Computed values

1. K2BaIrO4 (space group I-4m2): optB88-vdW magnetization M 0.00 Bohr magnetons per atom